We ran HSE06 on substitutional Cu on an Ga site near the amorphous Al$_{2}$O$_{3}$/amorphous InGa$_{3}$Zn$_{2}$O$_{8}$ interface (within a-InGa$_{3}$Zn$_{2}$O$_{8}$, 0.4 Å beyond interface 1, first shell of 4 O) (remark: one site in one model; its depth differs with its charge; this method missed its lab check) and found that its isotropic O-17 hyperfine coupling constant of the atom with the largest spin density, charge state +3 is -51.7 MHz.

We ran r2SCAN ΔSCF on a Ga atom (with a share of the trapped electrons; neighbours O at 1.86, 1.87 and 1.92 Å; nearest metal In at 2.64 Å; 1.7 Å from the defect) at an O vacancy (charge 0; the missing O was bonded to 1 In, 1 Ga and 1 Zn; nearest metals In at 1.3 Å, Ga at 1.7 Å, Zn at 3.2 Å, In at 3.4 Å and Zn at 3.5 Å) in amorphous multicomponent oxide with In, Ga and Zn cations in a mole ratio of 1:2:1 (remark: not checked against measurements; a learned potential made the glass; includes a lasting rearrangement of the glass) and found that its Ga 2p chemical shift in binding energy, referenced to the average of all Ga sites in the defect-free film is 0.11 eV.

We ran r²SCAN on an O atom (bonded to 1 In and 3 Zn; 2.99 Å from the defect) at interstitial H (charge -1; as H on metal; nearest metals Zn at 1.7 Å, In at 2.0 Å, Zn at 2.7 Å, In at 2.8 Å and Zn at 2.9 Å) in indium zinc oxide (amorphous, 1 In per 2 Zn) (remark: such values missed their lab check; a learned potential made the glass; usually not the lowest form at this charge; includes a lasting rearrangement of the glass) and found that its C_Q(¹⁷O) is -2.45 MHz and its quadrupolar asymmetry parameter η$_{Q}$ is 0.79.

We ran r²SCAN on NiSi$_{2}$ (Fm-3m, cubic) (fluorite structure, uniaxial tension along [100], all other stress components relaxed) and found that its transverse strain ε_[010] under an applied tensile strain of 30% is -7.8 %, its transverse strain ε_[010] under an applied tensile strain of 32.5% is -8.3 %, its transverse strain ε_[010] under an applied tensile strain of 35% is -8.7 % and its transverse strain ε_[010] under an applied tensile strain of 37.5% is -9.0 %.

We ran PBEsol on HSE06 geometries on Zr replacing Hf paired with a vacancy on the O sublattice (ZrHf–VO) in monoclinic HfO$_{2}$ (P2$_{1}$/c, monoclinic) (charge +1, spin 1/2, on the O site with 3 Hf at a mean 2.08 Å, about C1 symmetry, nucleus: Hf with 7 O at 2.05 to 2.25 Å, 3.4 Å from the atom with the most spin) (remark: the isotropic part lacks core polarization) and found that its A$_{iso}$(¹⁷⁷Hf) is 15.3 MHz and its ¹⁷⁷Hf dipolar HFC A$_{dip}$ (A∥ = A$_{iso}$ + 2A_dip) is 0.40 MHz.

When an O atom (bonded to 2 In and 1 Zn at 1.93 to 2.07 Å) in amorphous In-Ga-Zn oxide (In:Ga:Zn = 2:1:3) (defect-free, quenched sample 5) is calculated with r²SCAN (remark: such values missed their lab check; a learned potential made the glass), the C_Q(¹⁷O) is 5.31 MHz and the quadrupolar asymmetry parameter η$_{Q}$ is 0.27.

When the conversion of one adsorbed N$_{2}$H$_{4}$ to 2 adsorbed NH$_{2}$ species on the molybdenum (110) surface precovered by N(CH$_{3}$)$_{2}$ at an areal density of 4.5 per nm² (periodic surface cell of 1.12 square nanometres) is calculated with r2SCAN+rVV10//rev-vdW-DF2 (remark: the same calculation in rev-vdW-DF2 missed its lab check on clean surfaces' barriers; the layer rearranges into a higher form than its reference, and a lower one may exist; the barrier may be too high, as the path starts above the reactants' lowest state), the barrier height from the adsorbed reactant to the transition state is 0.90 eV and the reverse activation energy relative to the separately adsorbed products is 3.99 eV.

We ran collision-limit rate theory on PW6B95-D3(BJ)//ωB97X-D3(BJ) on the exchange reaction NiHCl(g) + AlH$_{3}$(g) → NiH$_{2}$(g) + AlH$_{2}$Cl(g) (remark: not checked against measurements; no saddle was found, and the real rate may be far lower; a ground state's spin is unsure; the pair may be trapped as a complex) and found that its log10 of an upper limit on the rate constant (cm³ molecule⁻¹ s⁻¹) at 100 °C in the high-pressure limit is -9.3, its log10 of an upper limit on the rate constant (cm³ molecule⁻¹ s⁻¹) at 200 °C in the high-pressure limit is -9.3, its log10 of an upper limit on the rate constant (cm³ molecule⁻¹ s⁻¹) at 300 °C in the high-pressure limit is -9.3 and its log10 of an upper limit on the rate constant (cm³ molecule⁻¹ s⁻¹) at 400 °C in the high-pressure limit is -9.2.

When interstitial H near the interface of GeO2 on Ge(111) (5.8 Å into the amorphous GeO2 from interface 1, bonded to 1 O at charge +1, bonded to 1 O at charge -1) is calculated with HSE06 (remark: one site in one model; the H stays a proton, with its electrons on the stack's own atoms), the net spin moment, q = 0 is 1 μ_B, the closest-neighbor bond length of the H atom, to O, charge state 0 is 0.974 Å, the IAO charge on the hydrogen atom (q = 0) is 0.40 e and the Hirshfeld spin population of the most spin-polarized atom, Ge, charge state 0 is 0.51 μ_B.

When one NO molecule in TiSi$_{2}$O$_{6}$ (amorphous) (lowest-energy solute site in one amorphous cell, centred 2.93 Å from the nearest atom of the solute-free host, minimum solute–host separation r(N–Ti) = 2.46 Å) is calculated with r2SCAN+rVV10 (remark: not checked against measurements; a learned potential made the glass; the search can miss sites where the gas takes an electron or reacts), the E(host + dissolved gas) − E(host) − E(free gas) is -0.56 eV and the ZPE correction to E$_{sol}$ is 0.04 eV.

We ran HSE06 on a V_N–F complex near the Si(001)/Si$_{3}$N$_{4}$ interface (0.3 Å into the a-Si$_{3}$N$_{4}$ from interface 1) (remark: one site in one model; the defect moves or rebonds away from this site; includes a wider rearrangement of the stack; its depth differs with its charge; not checked against measurements) and found that its energy gained by binding F, relative to interstitial F 4.5 Å into a-Si$_{3}$N$_{4}$, for E$_{F}$ at the centre of the Si gap is 3.52 eV and its F binding energy (positive if bound) relative to interstitial F 4.5 Å into amorphous Si$_{3}$N$_{4}$, Fermi level at the CBM of Si is 2.40 eV.

We ran ωB97M-V//ωB97X-D3(BJ) on the reactant complex of the gas-phase protolysis Cu(dmap)2 + (CH3)2NNH2 → Cu(CH3N(CH3)NH)(dmap) + Hdmap (doublet; Hdmap: 1-dimethylamino-2-propanol, dmap: 1-dimethylamino-2-propoxide) (remark: not checked against measurements) and found that its enthalpy relative to the separated reactants at 298 K is -53.2 kJ mol⁻¹.

When the surface dissociation step CCHCHCHCHC* + * → CCHCHCCHC* + H* on Al/Ru-terminated RuAl(110) is calculated with RPBE//rev-vdW-DF2 (remark: not checked against measurements), the ΔE of reaction with adsorbates at infinite separation is 0.22 eV.

When atomic H adsorbed on Ru(10-15) precovered with 5.9 CO per nm² (1.69 nm² cell) is calculated with rev-vdW-DF2, the minimum adsorbate–surface H–Ru distance is 1.88 Å.

When an unsupported 6-cation-layer slab model of the rutile (P42/mnm) GeO$_{2}$ (101) surface (double-sided adsorption, 5 HF per side per (2×1) cell of 46 Å²) is calculated with r2SCAN+rVV10 (remark: not checked against measurements; some molecules are loosely bound and turn easily; sensitive to the arrangement of H; the k-mesh can miss a band edge), the ionization energy (IE) on the side with the higher vacuum energy is 8.21 eV, the ionization potential (IP) at the face with the lower vacuum level is 7.70 eV, the E$_{vac}$ − E$_{CBM}$ at the surface with the higher vacuum level is 5.32 eV, the electron affinity E$_{ea}$ of the termination with the lower vacuum energy is 4.80 eV and the computed energy band gap (counting any surface states) is 2.90 eV.

We ran r2SCAN+rVV10 on an S vacancy with added H near the interface of amorphous HfO$_{2}$ on monolayer MoS$_{2}$ (d = 1.5 Å from interface 1 into ML MoS$_{2}$) (remark: one site in one model; the passivant doesn't stay bonded at the defect; its depth differs with its charge; not checked against measurements) and found that its binding energy of H relative to the free atom (positive = bound), Fermi energy at the valence band edge of monolayer MoS$_{2}$ is 4.50 eV and its binding energy relative to a free H atom, positive if bound, Fermi level at the gap center of 1L MoS$_{2}$ is 3.64 eV.

When Rh on Ti's site in tetragonal SrTiO3 (I4/mcm) (charge 0, spin 1/2, about C1 symmetry, nucleus: O with 1 Rh at 1.93 Å, 1 Ti at 2.02 Å and 3 Sr at 2.65 to 2.75 Å, 1.93 Å from the atom with the most spin) is calculated with r2SCAN on HSE06 geometries (remark: some of the distortion may be the host's own; in a test radical the isotropic part was over 25% off the all-electron value), the isotropic part of the ¹⁷O hyperfine tensor is -13.3 MHz and the ¹⁷O dipolar hyperfine coupling T (A∥ = a$_{iso}$ + 2T) is -17.8 MHz.

When Hf replacing Al paired with Zn replacing Al (HfAl–ZnAl) in α-Al$_{2}$O$_{3}$ (R-3c, rhombohedral) (charge +1, spin 1/2, about C1 symmetry, nucleus: O with 3 Al at 1.82 to 1.94 Å and 1 Zn at 1.92 Å, 3.09 Å from the atom with the most spin) is calculated with DD-PBE0 on HSE06 geometries (remark: HSE06, which gave the structure, may spread the hole too far), the isotropic part of the ¹⁷O hyperfine tensor is -7.50 MHz, the ¹⁷O dipolar hyperfine coupling T (A∥ = a$_{iso}$ + 2T) is -11.4 MHz, the e²qQ/h for ¹⁷O is 2.71 MHz and the net spin within the atom's Voronoi cell is 0.063 electrons.

When dissociation of adsorbed CH$_{2}$NH into CH$_{2}$N* and H* on Al-terminated NiAl(100) is calculated with harmonic transition-state theory on optB88-vdW//rev-vdW-DF2 (remark: the same calculation in rev-vdW-DF2 missed its lab check on barriers), the log10(k$_{f}$/s⁻¹) at 200 °C is -3.9, the log10(k$_{f}$/s⁻¹) at 300 °C is -0.8, the log10(k$_{f}$/s⁻¹) at 400 °C is 1.3, the log10 of the reverse reaction rate per site in s⁻¹ at unit coverages and 300 °C is -0.1 and the log10 of the reactive sticking coefficient at 300 °C is 0.0.

We ran rev-vdW-DF2 on Si-terminated HfSi(210) (lattice constants b < c < a) with adsorbed SiI$_{2}$N(CH$_{3}$)$_{2}$ (remark: some starts fell apart, so it may be short-lived) and found that its minimum adsorbate–surface Si–Hf distance is 2.64 Å, its minimum adsorbate–surface I–Hf distance is 2.93 Å, its C–N bond length in the adsorbate is 1.46 Å, its N–Si bond length in the adsorbate is 1.72 Å and its largest Si-I bond length inside the adsorbate is 2.91 Å.

When an ordered monolayer of the sulfonic acid C12H26O3S (R-SO3H → RSO3* + ½ H2, R = dodecyl) on clean Au(111) single-crystal surface (1-molecule cell, 3.43 molecules/nm²) is calculated with optB88-vdW on rev-vdW-DF2 geometries (remark: not checked against measurements; without the herringbone reconstruction), the ΔE$_{rxn}$ per molecule (vs uncoated surface + gas, negative if favourable) is -1.48 eV.

We ran PBEsol ΔSCF on r2SCAN+rVV10 geometries on a C atom (bonded to O and 2 C) of intact adsorbed hexafluoroacetylacetone (enol) on bare MgO(100) surface (at a coverage of 0.71/nm²) (remark: not checked against measurements; at best metastable, as a reacted form is lower; a bond of the surface opens; less sure, as electrons probably drifted into a level that the hole pulls down) and found that its C 1s binding energy shift relative to C bonded to O and 2 C in gas-phase Hhfac (heavy-atom neighbors at 1.31, 1.36 and 1.52 Å) is -3.03 eV.

When the reaction Ti* + WCl6(g) → [1 W in Ti's place, with 2 Cl adsorbed]* + TiCl4(g) at a top Ti atom (originally bonded to 5 O) on bare anatase TiO$_{2}$(101) (in-plane supercell area: 1.55 nm2) is calculated with r2SCAN+rVV10 (remark: not checked against measurements), the energy change of the conversion reaction is -1.53 eV.

We ran r2SCAN+rVV10 on a single Co adatom on the Cu(100) surface whose outermost layer is one-quarter Ga (remark: the added element's arrangement is assumed) and found that its d$_{min}$(adatom–Cu) at the saddle point of the lowest-energy hopping path is 2.30 Å, its Δz from the clean surface's topmost atom, at the saddle point of the hop with the lowest activation energy is 1.76 Å, its Bader charge at the saddle point for the most favorable hop is 0.13 e and its unsigned Hirshfeld spin moment of the adatom in the transition state for the easiest hop is 2.13 μ_B.